Computed values

HSE06 + spin-orbit coupling predicts that CaYCuTe2Se (No. 63) has a relaxation-time-normalized electrical conductivity of the undoped crystal at 600 K of 0.00017 ×10¹⁸ per Ω m s and a relaxation-time-normalized electrical conductivity of the undoped crystal at 900 K of 0.0082 ×10¹⁸ per Ω m s.
r²SCAN + spin-orbit coupling predicts that ZnSiP (No. 12) (remark: The undoped crystal's own electrons and holes change the coefficient by 10 μV/K or more up to 10¹⁹ per cm³ at 300 K, up to 10²⁰ at 600 K and up to 10²⁰ at 900 K, and the second set's often at heavier doping and lower temperature too. Those values, of which some even have their sign reversed, hang on the overlap, and on giving electrons and holes the same relaxation time. r2SCAN can close a real gap. HSE06 gives these bands a gap of 0.37 eV) has an intrinsic electrical conductivity in the most conductive direction divided by the relaxation time at room temperature of 3.1 ×10¹⁸ per Ω m s, an intrinsic electrical conductivity in the most conductive direction divided by the relaxation time at 600 K of 7.1 ×10¹⁸ per Ω m s, an intrinsic electrical conductivity in the most conductive direction divided by the relaxation time at 900 K of 12 ×10¹⁸ per Ω m s, a second-largest eigenvalue of the σ/τ tensor at zero doping and 300 K of 1.5 ×10¹⁸ per Ω m s, a second-largest eigenvalue of the σ/τ tensor at zero doping and 600 K of 3.3 ×10¹⁸ per Ω m s and a second-largest eigenvalue of the σ/τ tensor at zero doping and 900 K of 5.8 ×10¹⁸ per Ω m s.